First-principles data

HfTiN2 (P4/mmm, tetragonal), dilute Be impurity; DFT (r2SCAN); ΔH_sol(Be on N site) 1.58 eV; E_sol(Be_N) at the solubility limit 1.74 eV; relaxation volume of Be on the N site 5.4 Å^3
Ti3GeN2 (P6_3/mmc, hexagonal), dilute Be impurity; DFT (r2SCAN); ΔH_sol(Be on N site) 2.34 eV; E_sol(Be_N) at the solubility limit 2.71 eV; relaxation volume of Be on the N site 7.1 Å^3